Simulation summary

Within DFT (PBE), the (11-20) face of wurtzite CdTe in P63mc (t_film = 14.0 Å) is found to have a γ_surf of 0.17 J m-2.
A neutral P-on-Al antisite (next to 3 As and 1 P) in Al3PAs2 in P3m1 (under +1.2% of biaxial strain in the (0001) plane ({111} on the underlying cubic axes), 24-atom cell, from the pure elements) was studied in DFT (PBEsol), where its E_form equals 2.38 eV.
Within DFT (PBEsol), the (010) surface of WMoO5 in Amm2 (3.7 Å film) is found to have a γ_surf of 0.61 J m-2.
Within DFT (PBEsol), Sb substituting for Ge in Cu2GeSe3 in Cm (1 in 5) is found to have a density of states N(E) averaged over approximately EF ± 0.4 eV of 0.228 states/eV per atom.
AgAu in P-6m2 was studied in DFT (PBEsol), where its lattice parameter a equals 2.866 Å, its c equals 4.730 Å, its volumetric mass density equals 15.05 g/cm^3, its average nearest-neighbor distance ⟨dNN⟩ equals 2.866 Å and its smallest interatomic separation equals 2.866 Å.
Within SevenNet-l3i5 (machine-learned potential), the (11-20) face of CCrMoN in P3m1 (t_film = 5.6 Å) is found to have a γ_surf of 1.93 J m-2.
The (100) face of CaCdF4 in C2/m (t_film = 12.5 Å) was studied in PBEsol+D3 (remark: doubtful: it includes the strain energy of another functional's geometry), where its γ_surf equals 0.69 J m-2.
Within DFT (PBE), the (010) face of MnNiP in Pnma (t_film = 5.2 Å) is found to have a γ_surf of 1.67 J m-2.
Cr_W (next to 4 Mo and 4 W) in Mo4W3 in R3m (substituted fraction x = 1/12) was studied in DFT (PBE), where its density of states N(E) averaged over approximately EF ± 0.4 eV equals 0.580 states/eV per atom.
Within DFT-LDA, the (100) face of NiPdSi2 in P21 (t_film = 13.5 Å) is found to have a γ_surf of 1.34 J m-2.
Within PET-MAD-S 1.6+D3(BJ) (machine-learned potential), the (11-20) face of wurtzite SZn in P63mc (t_film = 9.5 Å) is found to have a γ_surf of 0.66 J m-2.
NbO4Ti in I-4m2 was studied in HSE03, where its largest local spin magnetic moment μ_spin equals 0.452 Bohr magnetons.
The (001) face of Al2Cu in P2/m (t_film = 13.1 Å) was studied in r2SCAN+rVV10, where its calculated band-gap energy equals 0.00 eV. In the lab, bulk Al2Cu (Al2Cu type, I4/mcm) shows a band gap of 0 eV (a metal, no gap).
Within DFT (PBE), the (11-20) face of CSn in P3m1 (t_film = 7.2 Å) (remark: doubtful) is found to have a density of states N(E) averaged over approximately EF ± 0.2 eV of 0.115 states/eV per atom.
The (010) face of Ga3InP4 in Cm (t_film = 9.8 Å) was studied in DFT (PBEsol), where its average nearest-neighbor distance ⟨dNN⟩ equals 2.359 Å, its film thickness (nucleus to nucleus) equals 8.540 Å and its smallest interatomic separation equals 2.311 Å.
AlCuLi6 in P-6m2 was studied in PET-OMAD-S (machine-learned potential), where its elastic stiffness constant C44 equals 8.60 GPa and its Hill-averaged Poisson ratio equals 0.361.
C2HfSi in P3m1 was studied in rSCAN, where its calculated largest gap near EF equals 1.190 eV and its calculated E_LUMO − E_HOMO equals 1.190 eV.
Within r2SCAN meta-GGA, an ultrathin sheet of HfS3 in P21/m (2L) is found to have an ionization energy of 6.20 eV.
The (101) face of MnSn2 in I4/mcm (t_film = 6.2 Å) was studied in r2SCAN meta-GGA, where its density of states N(E) averaged over approximately EF ± 0.2 eV equals 0.585 states/eV per atom, its near-EF spin polarization equals -21.55 % and its largest local spin magnetic moment μ_spin equals 3.454 Bohr magnetons.
Within PBE+D3(BJ), an ultrathin sheet of GaInSeTe in Cm (1-layer) is found to have an energy of cleavage of 0.27 J m-2.
Within DFT (PBEsol), the (110) face of B2 AlNi (t_film = 4.0 Å) is found to have a γ_surf of 1.87 J m-2.
Within r2SCAN meta-GGA, the (111) face of Cu3Ni in Pm-3m (t_film = 4.1 Å) is found to have a calculated band-gap energy of 0.00 eV. Experiment gives bulk Cu0.75Ni0.25 (alloy, Fm-3m) a band gap of 0 eV (metallic, no gap).
Within DFT (PBEsol), the (100) face of Cd2F6Hg in Immm (t_film = 5.8 Å) is found to have an average nearest-neighbor distance ⟨dNN⟩ of 2.296 Å, a film thickness (nucleus to nucleus) of 3.898 Å and a smallest interatomic separation of 2.266 Å.
Within DFT (PBEsol), Se substituting for Cl (next to 1 Fe and 4 Li) in Li4CuFeCl8 in C2/m (12.5% Se) is found to have a lattice parameter a of 11.07 Å, a b lattice parameter of 5.133 Å, a c of 10.33 Å, an average bond length at the dopant site (5 nearest neighbors) of 2.555 Å and a relative change in volume per atom of 1.151 %.
Within PBE0@PBE, an ultrathin sheet of In3SSe2 in Cm (2L) (remark: doubtful) is found to have an electron affinity of 4.18 eV.
The (11-20) face of PbS in P63mc (t_film = 4.1 Å) was studied in DFT (PBE) (remark: doubtful: it includes the strain energy of another functional's geometry), where its γ_surf equals 0.19 J m-2.
The (100) surface of SrIn2Al2 in Imm2 (7.1 Å film) was studied in DFT (PBE), where its γ_surf equals 0.60 J m-2.
A neutral H interstitial in Ge5Si in Cm (30-atom cell, Ge-rich) was studied in PET-OMat-S (machine-learned potential), where its E_form equals 1.05 eV.
BNa3Se3 in C2/c was studied in LDA+SOC, where its electron band mass equals 1.32 m_0.
C15 HfZn2 in Fd-3m was studied in optB88-vdW, where its density of states N(E) averaged over approximately EF ± 0.4 eV equals 0.920 states/eV per atom.
The (100) face of AlO4Ta in C2/m (t_film = 11.6 Å) was studied in revTPSS, where its ionization energy equals 7.65 eV.
The (100) surface of Si3C2Ge in I-4m2 (6.5 Å film) was studied in DFT (PBEsol), where its density of states N(E) averaged over approximately EF ± 0.2 eV equals 0.200 states/eV per atom.